Task: estimate the PBE+D3(BJ) result for γ-gallium selenide (R3m) (-2% biaxial strain in the (0001) plane) (remark: doubtful).
Answer: static dielectric constant 10.0
Experiment gives unstrained GaSe (phase not stated) a static permittivity of 9.8 (in the basal plane, IR measurements).

Task: estimate the PBEsol result for BeS₃ (P4̄2₁m).
Answer: static dielectric constant 14.6

Q: What does PBEsol give for NaO3I (P213)?
A: The static dielectric constant is 8.5.

Q: What does PBEsol give for baddeleyite-type titanium dioxide?
A: The static dielectric constant is 27.5.
When TiO2 (tetragonal) is measured, the static permittivity is 100 (at 1 MHz).

Q: What does r²SCAN give for wurtzite boron phosphide (P6₃mc) (at 2.5 GPa)?
A: The static dielectric constant is 8.8.
Experiment gives BP (cubic, F-43m) at ambient pressure a static permittivity of 11 (298 K).

Task: estimate the PBE result for ordered Sc₀.₂₅Al₀.₂₅In₀.₅N (P2/m) (-2% biaxial strain in the (001) plane).
Answer: static dielectric constant 43.5

Task: estimate the PBE result for ordered Mg₀.₅Zn₀.₅O (P3m1) (-2.4% uniaxial strain along [11-20], other dimensions held).
Answer: static dielectric constant 7.5

Q: What does PBE give for B1 sodium fluoride (-2% biaxial strain in the (111) plane)?
A: The static dielectric constant is 5.1.
In experiments on unstrained NaF (Fm-3m), the static permittivity is 5.094 (300 K).

Q: What does PBE give for zinc-blende AlAs (F-43m) (at 2 GPa)?
A: The static dielectric constant is 11.3.
Experimentally, AlAs (zincblende, F-43m) at ambient pressure has a static permittivity of 10.1 (298 K).

Task: estimate the PBEsol result for Y₂InN₃ (P3̄m1) (at 15 GPa).
Answer: static dielectric constant 33.6

Q: What does PBEsol give for ordered Mg₀.₅Zn₀.₅Se₀.₅Te₀.₅ (R3m)?
A: The static dielectric constant is 9.2.

Task: estimate the PBE result for wurtzite gallium phosphide (P6₃mc) (+3% biaxial strain in the (0001) plane, other dimensions held) (remark: doubtful).
Answer: static dielectric constant 13.5
When unstrained GaP (zincblende, F-43m) is measured, the static permittivity is 10.75 (1.6 K, C-O pair spectrum).

Q: What does PBEsol give for rock-salt barium sulfide (Fm3̄m) (+1% uniaxial strain along [001])?
A: The static dielectric constant is 14.8.
In experiments on unstrained BaS (Fm-3m), the static permittivity is 11.3.

Q: What does PBE give for zinc silicon nitride (ZnSiN₂) (R3m) (-3% biaxial strain in the (0001) plane, other dimensions held) (remark: doubtful)?
A: The static dielectric constant is 10.2.

Q: What does PBE give for hexagonal lithium iodide?
A: The static dielectric constant is 5.2.
In the lab, LiI (Fm-3m) shows a static permittivity of 16.85.

Task: estimate the PBEsol result for ordered CuGa₀.₅Al₀.₅O₂ (P3̄m1) (+1% uniaxial strain along [11-20]).
Answer: static dielectric constant 10.0

Task: estimate the PBE result for ordered AlP₀.₄As₀.₆ (R3m) (-0.5% biaxial strain in the (0001) plane).
Answer: static dielectric constant 11.0

Task: estimate the PBE result for sodium nitrite (NaNO₂) (Imm2).
Answer: static dielectric constant 5.3
As measured, it has a static permittivity of 8 (single crystal, 300 K, largest value).

Q: What does r²SCAN give for aluminum nitride (AlN) (+1.5% biaxial strain in the (0001) plane, other dimensions held)?
A: The static dielectric constant is 8.5.
In experiments on unstrained AlN (wurtzite, P63mc), the static permittivity is 8.5 (approximate).

Task: estimate the PBE result for tetragonal zirconium oxysulfide (+2% biaxial strain in the (001) plane, other dimensions held) (remark: doubtful).
Answer: static dielectric constant 26.6

Q: What does PBEsol give for BaSnTi₂O₆ (Pmm2)?
A: The static dielectric constant is 44.3.

Task: estimate the PBEsol result for BaNa₂S₂ (P3̄m1) (on the lattice of BaAg2S2).
Answer: static dielectric constant 8.1

Task: estimate the PBE result for cubic SrF2 (Fm-3m).
Answer: static dielectric constant 7.6
In experiments on it, the static permittivity is 6.5 (300 K, 500 Hz to 100 GHz).

Task: estimate the PBE result for Ga₂AlAs₃ (Imm2) (remark: doubtful).
Answer: static dielectric constant 15.5